Crystal	Symmetry	Case	Functional	Remark	Substitutional energy [eV]
quartz-type GeO₂	-	substitutional Pd impurity at the Ge site, 1 out of 9	PET-OMat-S (machine-learned potential)	-	6.7
Ta-W-Mo compound TaW₃Mo₄	Pmmm	substitutional Re impurity at the W site (site 2 of 2), 1 out of 12	rev-vdW-DF2	doubtful: it includes the strain energy of another functional's geometry	0.1